Simulation summary

Task: estimate the LDA result for the (11-20) surface of Ti2Mo3 (R-3m) (8.8 Å film) (remark: doubtful: it includes the strain energy of another functional's geometry).
Answer: surface energy 2.8 J m-2

Q: What does r²SCAN give for the (112̄0) surface plane of AlCuPt (P3̄m1, no. 164) (8.5 Å thick layer)?
A: The surface energy is 1.5 J m-2.

Q: What does GGA-PBEsol give for the (010) surface plane of YSeO₃F (P2₁/m, no. 11) (14.0 Å thick layer)?
A: The surface energy is 0.4 J m-2.

Task: estimate the LDA result for the (110) surface plane of Ru₂VNb (P4/mmm, no. 123) (4.1 Å thick layer) (remark: doubtful: it includes the strain energy of another functional's geometry).
Answer: surface energy 3.1 J m-2

Q: What does PET-OMat-S (machine-learned potential) give for the (110) surface plane of AlInBP₃ (Pmn2₁, no. 31) (10.5 Å thick layer)?
A: The surface energy is 0.9 J m-2.

Q: What does r²SCAN give for the (11-20) surface of LiTl2GaF6 (P-3m1) (11.7 Å film)?
A: The surface energy is 0.1 J m-2.

Task: estimate the r2SCAN+SOC result for the (100) surface plane of Ir₄Ru₅ (I4/mmm, no. 139) (16.1 Å thick layer) (remark: doubtful: it includes the strain energy of another functional's geometry).
Answer: surface energy 3.2 J m-2

Task: estimate the HSE12s result for the (110) surface plane of C49-TiSi₂ (13.6 Å thick layer) (remark: doubtful: it includes the strain energy of another functional's geometry).
Answer: surface energy 2.1 J m-2

Task: estimate the HSE12s result for the (100) surface of HfAu4Ga (Cmmm) (9.8 Å film) (remark: doubtful: it includes the strain energy of another functional's geometry).
Answer: surface energy 1.1 J m-2

Q: What does GGA-PBEsol give for the (101̄0) surface plane of SnCs₂Cl₆ (P3̄m1, no. 164) (12.5 Å thick layer)?
A: The surface energy is 0.1 J m-2.

Task: estimate the r²SCAN result for the (110) surface plane of orthorhombic PdGe (9.1 Å thick layer).
Answer: surface energy 1.3 J m-2

Task: estimate the r²SCAN result for the (110) surface of TiRu3RhAl3 (P4mm) (6.4 Å film).
Answer: surface energy 2.5 J m-2